Computed values

* Ge3Ru8Si in Pm, monoclinic: BEEF-vdW electronic density of states near the Fermi level (within about 0.4 eV) 0.919 states/eV per atom, ΔH_mix relative to Ru2Si (Pnma) and Ru2Ge (Pnma) 4.469 meV/atom
* TiPd2Zn3 in P4mm, Ag substituting for Zn (next to 5 Pd, 1 Ti and 8 Zn), 1 in 12: BLYP electronic density of states near the Fermi level (within about 0.4 eV) 0.573 states/eV per atom, spin polarization ratio near the Fermi energy 4.46 %, net spin magnetic moment per cell 2.114 Bohr magnetons, largest single-site spin moment (m_max) 0.430 Bohr magnetons
* Al5CoCu3 in C2, monoclinic: r2SCAN electronic density of states near the Fermi level (within about 0.4 eV) 0.395 states/eV per atom, spin polarization ratio near the Fermi energy -19.13 %, largest single-site spin moment (m_max) 1.725 Bohr magnetons
* AlCa2Zn3 in Cm, monoclinic: r2SCAN electronic density of states near the Fermi level (within about 0.4 eV) 0.442 states/eV per atom